Computed values

formula	system	theory	remark	result
sandwich of non-crystalline HfO₂ between TiN(111) slabs (oxygen content raised by 5.2 atoms per nm²)	mean line of the regular N atoms inside the electrode in a stack	LAK ΔSCF on r2SCAN geometries	one small model of the interface; the stack has a lower, rebuilt form	N 1s XPS peak position in binding energy (E_F = 0, calibrated to one measured peak) 396.99 eV
β-Si₃N₄ (0001) with surface densities of 6.0 nm⁻² for NH₂ and 6.0 nm⁻² for NH	surface N atom (bonded to 2 H and 2 Si; donating 2 H bonds to N; 1.4 Å below the adsorbate-free surface's top heavy atom) beside the adsorbed product of the step N-H* + MoCl5 → N-MoCl4* + HCl, coverage 0.67 per nm²	PBEsol ΔSCF on r2SCAN+rVV10 geometries	its lab check passed, but had no case like this; the product may have lower forms	BE(N 1s) relative to E_vac of the surface prior to adsorption (single-line experimental calibration) 403.04 eV; N 1s CLS relative to the substrate component 2.49 eV
pristine p(2×2)-reconstructed Si(100) with buckled dimers	N atom (in C9H24HfN3; bonded to 2 C and Hf; one of 2 alike) of the adsorbed product of the step Hf(NEtMe)4 → Hf(NEtMe)3* + NEtMe*, coverage 0.85 per nm²	HSE06 ΔSCF on r2SCAN+rVV10 geometries	its lab check passed, but had no case like this; the product may have lower forms	BE(N 1s) relative to E_vac of the surface prior to adsorption (single-line experimental calibration) 403.47 eV
hydroxyl-covered monoclinic HfO₂(-111) with OH densities of 2.3 nm⁻² (terminal) and 2.3 nm⁻² (bridging)	N atom (in C4H11HfN2; bonded to 2 C and Hf, and to Hf of the surface; N-C 1.47 to 1.48 Å, N-Hf 2.16 Å, N-surface Hf 2.55 Å) of the adsorbed product of the step O-Hf(NMe2)3* → O-Hf(NMe2)(NMeCH2)* + HNMe2 (earlier: Hf(NMe2)4 binds at O-H and loses NMe2 as HNMe2), coverage 0.76 per nm²	HSE06 ΔSCF on r2SCAN+rVV10 geometries	its lab check passed, but had no case like this; the product may have lower forms	BE(N 1s) relative to E_vac of the surface prior to adsorption (single-line experimental calibration) 403.43 eV